First-principles data

Crystal; Symmetry; Method; Result
ordered Cs₀.₅Na₀.₅Se; No. 26; r2SCAN+rVV10; formation energy per atom -1.05 eV/atom
AsBi₃InY₄; No. 129; DFT (r2SCAN); volume 29.6 Å³ per atom
Co₂FeSb₂Ti; No. 115; the study of a magnetic slab (r2SCAN); increase in the most magnetic element's local moment at the surface -0.04 μ_B
Al₂Fe₂N (1 0 0) surface; No. 115; DFT (r2SCAN); vacuum work function 3.95 eV